Compound & Symmetry & System & Method & Result \\
\hline
SnNbVS6 & P3m1 & - & r2SCAN+D3(BJ) & length of lattice vector a 3.450 angstrom; c-axis lattice parameter 17.42 angstrom \\
stannite-type Cu$_{2}$CdSnSe$_{4}$ & - & Sn-site Hf, substitution level 1/4 & DFT (r2SCAN) & length of lattice vector a 5.858 angstrom; c-axis lattice parameter 11.44 angstrom; average nearest-neighbor distance at the 4-coordinate dopant site 2.528 angstrom; volumetric strain based on volume per atom -0.243 % \\